Computed values

reaction cyclo[C(CH3)CH2CH2CHCH]* → MeCpH* + H* on Ru(0001), MeCpH: 1-methylcyclopentadiene; rev-vdW-DF2 (remark: this method missed its lab check); activation barrier from the adsorbed reactant: 0.38 eV
reaction Mo(PhEt)* → Mo(cyclo[C(CHCH3)CHCHCHCHCH])* + H* on Mo(110), PhEt: ethylbenzene; RPBE//rev-vdW-DF2; activation barrier from the adsorbed reactant: 0.72 eV